Computed values

- (100)-oriented Ga2RuCa surface (space group Pnma, No. 62), slab thickness = 7.3 Å: HSE (remark: doubtful) calculated electronic band gap 0.2 eV
- (010)-oriented ZnLiNaSe2 surface (space group C2/m, No. 12), slab thickness = 4.0 Å: GGA-PBEsol calculated electronic band gap 2.5 eV
- MgCaGe (space group P4/nmm, No. 129): GGA-PBEsol calculated electronic band gap 0.0 eV
- (110)-oriented Au5Ta surface (space group P4/mmm, No. 123), slab thickness = 4.1 Å: r2SCAN+SOC calculated electronic band gap 0.0 eV
- SnCd3PbTe5 (space group Cm, No. 8): r²SCAN calculated electronic band gap 0.0 eV
- Ca2AsH (space group P4/nmm): HSE03 calculated electronic band gap 1.3 eV
- (110)-oriented AlCuMg2 surface (space group P4mm, No. 99), slab thickness = 6.4 Å: HSE calculated electronic band gap 0.0 eV
- (110)-oriented Mo3Ti4 surface (space group C2/m, No. 12), slab thickness = 8.0 Å: HSEsol calculated electronic band gap 0.0 eV
- (11-20)-oriented NiF3 surface (space group R-3, No. 148), slab thickness = 12.0 Å: HISS (remark: doubtful: the result may owe much to the strain of another method's geometry) calculated electronic band gap 2.3 eV
- Ba4Te3SeS4 (space group Cm, No. 8): SCAN+rVV10 calculated electronic band gap 0.6 eV
- (10-10)-oriented Al3NiNb2 surface (space group P63/mmc, No. 194), slab thickness = 4.4 Å: HSE calculated electronic band gap 0.0 eV
- Ti3HfSe8 (space group P1, No. 1): sX-LDA calculated electronic band gap 0.7 eV
- SrNiSi3 (space group I4mm), (100) surface, 12.4 Å film: DFT-LDA calculated electronic band gap 0.0 eV
- (0001)-oriented Ru3Nb surface (space group P63/mmc, No. 194), slab thickness = 4.3 Å: r²SCAN calculated electronic band gap 0.0 eV [lab value: bulk Ru3Nb (phase not stated): band gap = 0 eV (a metal, no gap)]
- (100)-oriented NiSrGe2 surface (space group Cmmm, No. 65), slab thickness = 6.2 Å: HSE calculated electronic band gap 0.0 eV
- Na2TlPO4 (space group I-42m), (100) surface, 8.4 Å film: HSE calculated electronic band gap 3.2 eV
- Pt3SeS5 (space group Cm): HSE06+D3 calculated electronic band gap 1.2 eV
- (101)-oriented rutile SnO2 surface (space group P42/mnm, No. 136), slab thickness = 8.0 Å: HSE calculated electronic band gap 2.2 eV [lab value: bulk SnO2 (rutile, P42/mnm): band gap = 3.62 eV (298 K)]
- Ga4Al4Ti4Cd3Li (space group Fmm2, No. 42): HSE calculated electronic band gap 0.0 eV
- orthorhombic AlDyO3: GGA-PBEsol (remark: doubtful: the gap is so narrow that the bands may be crossed or inverted) calculated electronic band gap 0.1 eV
- ZrHfSe10 (space group Amm2, No. 38): vdW-DF3-opt1 calculated electronic band gap 0.0 eV
- La3FeGa3Ge2 (space group P-62m), (10-10) surface, 12.3 Å film: N12 calculated electronic band gap 0.0 eV
- Zn2Er (space group Imma, No. 74): optPBE-vdW calculated electronic band gap 0.0 eV
- (010)-oriented Sr6S5Se surface (space group C2/m, No. 12), slab thickness = 12.7 Å: r²SCAN calculated electronic band gap 2.6 eV